Computed values

r2SCAN+rVV10 gives trigonal Eu2TeCl2 (P-3m1, #164) a crystal density of 5.51 g/cc, an energy above the convex hull of competing phases of 28 meV/atom and an atomisation energy per atom of 4.45 eV per atom. r2SCAN+rVV10 predicts that trigonal K2AgSbI6 (P-3, #147) has a crystal density of 4.35 g/cc, an energy above the convex hull of competing phases of 37 meV/atom and an atomisation energy per atom of 2.50 eV per atom. r²SCAN gives rhombohedral Pd4Pt3Cu4 (R-3m, #166) a crystal density of 13.70 g/cc, an energy above the convex hull of competing phases of 19 meV/atom, an atomisation energy per atom of 4.56 eV per atom and a DOS at EF of 0.69 per eV per atom. GGA-PBE gives cubic Rb2CaOsO6 (Fm-3m, #225) a crystal density of 5.39 g/cc, an energy above the convex hull of competing phases of -15 meV/atom and an atomisation energy per atom of 4.77 eV per atom. r2SCAN+U predicts that monoclinic GdCdAlTiO6 (P2_1, #4) has a crystal density of 6.82 g/cc and an energy above the convex hull of competing phases of 3 meV/atom. r2SCAN+rVV10 predicts that monoclinic BiAsPoSe2 (P2_1/c, #14) has a crystal density of 7.24 g/cc, an energy above the convex hull of competing phases of 83 meV/atom and an atomisation energy per atom of 2.86 eV per atom. r2SCAN+rVV10 predicts that hexagonal KZnP (P6_3/mmc, #194) has a crystal density of 3.16 g/cc, an energy above the convex hull of competing phases of -103 meV/atom and an atomisation energy per atom of 2.63 eV per atom. r²SCAN gives orthorhombic LiLaTi2O6 (Pmc2_1, #26) a crystal density of 4.89 g/cc, an energy above the convex hull of competing phases of 27 meV/atom and an atomisation energy per atom of 6.53 eV per atom. GGA-PBE predicts that PrPdSn (P-62m) has a crystal density of 8.51 g/cc, an energy above the convex hull of competing phases of -85 meV/atom and a DOS at EF of 0.36 per eV per atom. r²SCAN gives Ba2FeWO6 (Fm-3m) a crystal density of 7.63 g/cc, an energy above the convex hull of competing phases of -2 meV/atom, an atomisation energy per atom of 6.04 eV per atom and a DOS at EF of 0.21 per eV per atom. r2SCAN+rVV10 gives BaNi2Sb2 (I4/mmm) a crystal density of 7.36 g/cc, an atomisation energy per atom of 4.12 eV per atom and a DOS at EF of 0.523 per eV per atom. r2SCAN+rVV10 predicts that monoclinic PdSCl (C2/m, #12) has a crystal density of 4.62 g/cc and an atomisation energy per atom of 3.49 eV per atom. r²SCAN gives Ti2Mo2AlC3 MAX phase a crystal density of 6.28 g/cc, an atomisation energy per atom of 6.53 eV per atom and a DOS at EF of 0.34 per eV per atom. Experimentally, it has a density of 6.15 g/cm³ (polycrystal, hot-pressed, 99% dense). r²SCAN gives orthorhombic ordered K0.25Li0.75I (Pmn2_1, #31) a crystal density of 3.07 g/cc, an energy above the convex hull of competing phases of 39 meV/atom and an atomisation energy per atom of 2.76 eV per atom. r²SCAN gives Sr3Mg3Sb4 (I-43d) a crystal density of 4.48 g/cc, an energy above the convex hull of competing phases of 272 meV/atom and an atomisation energy per atom of 2.83 eV per atom. r2SCAN+U gives monoclinic CuZnFe4O8 (Cm, #8) a crystal density of 5.31 g/cc and an energy above the convex hull of competing phases of 55 meV/atom. optB86b-vdW predicts that orthorhombic TlOH·H2O (Cmc2_1, #36) has a crystal density of 5.74 g/cc and an energy above the convex hull of competing phases of -9 meV/atom. r²SCAN predicts that tetragonal Co5NiPt2 (P4/mmm, #123) has a crystal density of 12.76 g/cc, an energy above the convex hull of competing phases of 34 meV/atom, an atomisation energy per atom of 5.03 eV per atom and a DOS at EF of 0.90 per eV per atom. r2SCAN+rVV10 predicts that tetragonal Ag2BaSiSe4 (I-42m, #121) has a crystal density of 5.63 g/cc, an energy above the convex hull of competing phases of -10 meV/atom and an atomisation energy per atom of 3.94 eV per atom. In experiments on it, the density is 5.631 g/cm³ (tetragonal, calculated from X-ray cell). GGA-PBE predicts that orthorhombic lithium tetrafluoroborate (Cmcm, #63) has a crystal density of 2.33 g/cc and an atomisation energy per atom of 5.04 eV per atom. When LiBF4 (orthorhombic) is measured, the density is 1.967 g/cm³. r²SCAN predicts that SrNi5As3 (Cmcm) has a crystal density of 7.50 g/cc, an energy above the convex hull of competing phases of -61 meV/atom, an atomisation energy per atom of 4.29 eV per atom and a DOS at EF of 0.51 per eV per atom. r2SCAN+U predicts that orthorhombic Mn3Pd2F10 (Pbcn, #60) has a crystal density of 4.74 g/cc and an energy above the convex hull of competing phases of 22 meV/atom. r2SCAN+rVV10 gives triclinic (SF2)(N3S3F3) (P1, #1) a crystal density of 2.32 g/cc, an energy above the convex hull of competing phases of 397 meV/atom and an atomisation energy per atom of 3.16 eV per atom. r²SCAN gives cubic Zr3Zn (Pm-3m, #221) a crystal density of 6.87 g/cc, an energy above the convex hull of competing phases of 35 meV/atom, an atomisation energy per atom of 4.76 eV per atom and a DOS at EF of 0.72 per eV per atom.